DFT results

Task: estimate the PBE result for B20 osmium monosilicide (001) (4.8 Å film).
Answer: average nearest-neighbor distance ⟨d_NN⟩ 2.446 Å, film thickness t from the outermost nuclear positions 3.393 Å and minimum distance between any two atoms 2.415 Å

Q: What does PBEsol give for the (11-20) surface of SiC2 in P-3m1 (8.7 Å film)?
A: The average nearest-neighbor distance ⟨d_NN⟩ is 1.606 Å, the film thickness t from the outermost nuclear positions is 7.487 Å and the minimum distance between any two atoms is 1.399 Å.

Task: estimate the PBE result for the (100) surface of tetragonal cesium lithium bromide (CsLiBr2) in P4/nmm (13.1 Å film).
Answer: average nearest-neighbor distance ⟨d_NN⟩ 2.815 Å, film thickness t from the outermost nuclear positions 10.72 Å and minimum distance between any two atoms 2.443 Å

Q: What does r2SCAN give for tetragonal ClIRb2 (110) in P4/mmm (8.8 Å film)?
A: The average nearest-neighbor distance ⟨d_NN⟩ is 3.472 Å, the film thickness t from the outermost nuclear positions is 6.547 Å and the minimum distance between any two atoms is 3.304 Å.

Q: What does PBE give for a sheet of BiS6Sb3?
A: The average nearest-neighbor distance ⟨d_NN⟩ is 2.552 Å, the thickness d from the bottommost to the topmost atom is 5.170 Å, the a-axis length is 3.912 Å, the cell parameter along the b axis is 10.83 Å, the mean nearest-neighbour (NN) distance of antimony for a coordination number of 3 is 2.590 Å and the mean nearest-neighbour (NN) distance of bismuth for a coordination number of 3 is 2.675 Å.

Q: What does PBEsol give for a (001) film of stannic oxide (about 8 Å thick, with S for the outermost O)?
A: The average nearest-neighbor distance ⟨d_NN⟩ is 2.129 Å, the thickness d from the bottommost to the topmost atom is 8.153 Å and the nearest-neighbour distance from a substitution site to the rest of the slab is 2.410 Å.

Q: What does PBE give for zinc-blende mercuric selenide (110) (11.1 Å film)?
A: The average nearest-neighbor distance ⟨d_NN⟩ is 2.663 Å, the film thickness t from the outermost nuclear positions is 9.229 Å and the minimum distance between any two atoms is 2.641 Å.

Task: estimate the LDA result for the (100) surface of monoclinic palladium platinum cobalt oxide (Pd2PtCo3O6) in C2/m (19.0 Å film).
Answer: average nearest-neighbor distance ⟨d_NN⟩ 1.860 Å, film thickness t from the outermost nuclear positions 18.52 Å and minimum distance between any two atoms 1.666 Å